Simulation summary

When the band of the umbrella of CH3 bonded to C (4 modes per cell) at the reacting site after the step Si-H* + Ir(acac)3 → Si-Ir(acac)2* + Hacac on 2×1-reconstructed (100) face of silicon with one hydrogen atom chemisorbed on every dimer atom (computational cell 1.2 nm² in area) is calculated with rev-vdW-DF2 (remark: the product may have lower forms), the mean harmonic wavenumber weighted by IR intensity is 1342 cm^-1.
We ran RPBE on an oxygen vacancy close to the interface between SiO2 and the polar faces of 4H-SiC (model 3) (0.6 Å into the amorphous SiO2 from interface 2, the C face, (000-1), of 4H-SiC against SiO2, total charge 0, reaction: Si-C + HF → Si-F + H-C) (remark: one path at one site in one model; may include a change elsewhere in the stack; not checked against measurements) and found that its energy of the initial state with respect to the neutral site plus free HF is 0.40 eV, its transition-state energy relative to the isolated neutral site and gas-phase HF is 2.98 eV and its final-state energy relative to the isolated neutral site and gas-phase HF is -0.31 eV.
We ran RPBE on r2SCAN+rVV10 geometries on a zero-bias MIM junction of FE ZrO2(001) (Pca2_1) with Zr(0001) on both sides (8 cation layers thick, hcp Zr strained to match the film, abrupt interfaces, single domain, polarization relative to cubic fluorite) (remark: not checked against measurements; the electrode is strained by up to 6.2%; an electrode reconstructed) and found that its normal component of the electric field within the film (negative if directed against the polarisation) is -0.8 MV/cm.
We ran ωB97X-D3(BJ) on the product complex of the gas-phase silylation MoOF4 + SiH2Cl2 → MoO(SiHCl2)F3 + HF (singlet) and found that its entropy change from the isolated reactants at 298 K and 1 bar is -139.9 J/(mol K) and its sum of Hirshfeld charges on the atoms of the first reactant is -0.17 e.
When Ir on Mo's site in 2H-MoSe2 in P63/mmc (with the pure elements as reservoirs) is calculated with rev-vdW-DF2 with HSE06 band edges (remark: a lower state may be missing; not checked against measurements), the ΔHf (EF = E_VBM + Eg/2) is 3.31 eV and the lowest-formation-energy charge state at midgap is 0.00 e.
We ran optB88-vdW//rev-vdW-DF2 on SiH3Cl on NiSi(111) (Ni/Si termination) precovered by N,N′-dimethylacetamidinate at 1.9 per nm² (1.54 nm² cell, Me-amd: N,N'-dimethylacetamidinate) (remark: the same calculation in rev-vdW-DF2 missed its lab check on clean surfaces; an adsorbed state may be short-lived; the search may have missed a lower arrangement of the layer; the clean surface's cell may differ in width) and found that its weakening of adsorption relative to the clean surface (positive if weaker) is -0.19 eV.
When a surface N atom (bonded to H and 2 Si; level with the adsorbate-free surface's top heavy atom) beside reacted HCl (split into Cl (on Si) and H (on N)) on bare β-Si3N4 (10-10) surface (at a coverage of 0.76/nm²) is calculated with r2SCAN ΔSCF on r2SCAN+rVV10 geometries (remark: its lab check passed, but had no case like this; other products may be lower), the EB(N 1s) (adsorbate-free surface E_vac = 0, calibrated to one experimental line) is 403.38 eV, the N 1s relative binding energy (substrate line set to zero) is -0.13 eV, the ΔBE_initial(N 1s) vs. substrate peak is -0.60 eV and the N 1s final-state shift vs. the substrate line is 0.47 eV.
When the reaction W-O + H2O → W-OH + H-O of one molecule with one W-O bond in WO3 with an amorphous structure (scission of a representative 1.83 Å bond, with 6 O around the attacked tungsten and 2 W subtending 112° at the leaving oxygen) is calculated with r2SCAN+rVV10 (remark: this method missed its lab check on reaction energies; a learned potential made the glass; its cells are open ones, with large voids; the search is unsure in glasses with a metal; the attacked bond doesn't fully break), the reaction free energy ΔG (T = 25 °C, p = 1 bar for each gas) is 0.50 eV, the reaction free energy ΔG (T = 400 °C, p = 1 bar for each gas) is 1.13 eV and the reaction free energy ΔG (T = 900 °C, p = 1 bar for each gas) is 1.93 eV.
We ran rev-vdW-DF2 on F diffusion toward the bulk at the Nb(110) surface (fluorine coverage 1.6 nm⁻², from the most favorable site on the surface to the most favorable one at most 2.15 Å beneath it) (remark: not checked against measurements) and found that its overall barrier height excluding zero-point energy is 3.91 eV, its ΔE_ZPE (transition state minus initial state) is 0.01 eV and its attempt frequency at 300 °C is 2.2e+12 s⁻¹.
We ran HSE06-D3(BJ)//r2SCAN+rVV10 with a ωB97M-V cluster correction on the etch step (*Ge)GeF3 + HF(g) + NH3(g) → *GeH + GeF4(g) + NH3(g) (HF breaking the last Ge-Ge back bond, with NH3 as the proton's relay; once the site has reacted with 2 HF) on H-terminated Ge(111) (one H per surface Ge atom) (simulation box with 1.25 nm² in-plane area) (remark: r2SCAN+rVV10 missed its lab check on barriers; a higher saddle may lie on the way; a lower path may exist; may include the relief of strain in an etched pit; the saddle covers only a later part of the step; the saddle covers only part of the step) and found that its Ea,rev (from adsorbed products) is 0.86 eV.
When Cl_O-Y_Zr in monoclinic zirconia (charge +1, spin 1/2, on the O site with 3 Zr at a mean 2.09 Å, about C1 symmetry, nucleus: Cl with 2 O at 2.37 to 2.70 Å, 3 Zr at 2.47 to 3.03 Å and 1 Y at 2.74 Å, part of the defect, 2.37 Å from the atom with the most spin) is calculated with HSE06 hybrid DFT (remark: this charge is never the stable one; the isotropic part lacks core polarization; in a test radical the isotropic part was over 25% off the all-electron value), the chlorine-35 hyperfine interaction principal value closest to zero is 41.3 MHz, the ³⁵Cl A-tensor eigenvalue with the middle absolute value is 41.6 MHz and the ³⁵Cl principal hyperfine coupling constant of largest magnitude is 121 MHz.
When Al_S defect in a free-standing 1T-HfS2 monolayer is calculated with rev-vdW-DF2 (remark: depends on the cell's size; not checked against measurements), the neutral formation energy from fcc Al and α-S is 4.18 eV.
When a slab model of the antipolar orthorhombic Pbca ZrO2 (001) surface (free-standing, 6 cation layers) (Miller indices on a 10.1 × 5.3 × 5.1 Å lattice, bare, 1 Ti dopant(s) on Zr sites per 53 Å², dopants in cation layer 2) is calculated with r2SCAN+rVV10 (remark: not checked against measurements; includes a lasting rearrangement of the host), the E_sol vs. TiO2 (rutile, consumed) and ZrO2 (monoclinic, released) is 0.310 eV per Ti and the doping-induced change in the vacuum level difference (dopant-side surface minus opposite surface) is 0.71 eV.
We ran optB88-vdW//rev-vdW-DF2 on HCl dissociation (HCl* → Cl* + H*) on Al/Rh-terminated RhAl(110) carrying 8.9 preadsorbed O per square nanometre (slab area 1.01 × 10⁻¹⁴ cm² per cell) (remark: the same calculation in rev-vdW-DF2 missed its lab check on clean surfaces' barriers; the surface itself rearranges; the saddle has no imaginary mode on a rigid slab; may include a further rebuilding of the surface) and found that its Ea of the reverse step, with the products adsorbed apart as the reference is 1.25 eV.
We ran HSE06 hybrid DFT on H at an interstitial site in a-In2O3 (mean over 17 sites with 3 In around the hydroxyl's O) (remark: a learned potential made the glass; not checked against measurements) and found that its lowest single-step proton hopping barrier between O atoms, charge state +1 is 0.61 eV.
We ran r2SCAN+rVV10 on α-In2Se3-structured bilayer In2S3 with cation coordination 6-4-4-6 and site sequence AcBbA BcCaB from bottom to top (+2% in-plane biaxial strain, sites labeled bottom to top, uppercase for anions and lowercase for cations) (remark: not checked against measurements; a layer's own planes slip at some shifts, so it may keep its form only by symmetry) and found that its VBM vs. upper vacuum level (at 0.35 of Γ→M) is -7.441 eV, its contribution of layer 1 from the bottom to the valence band maximum is 100 %, its contribution of layer 2 from the bottom to the valence band maximum is 0.00 %, its E_CBM(Γ) − E_vac (top side) is -6.156 eV, its share of the CBM partial charge density in layer 1 from the bottom is 45 % and its share of the CBM partial charge density in layer 2 from the bottom is 55 %.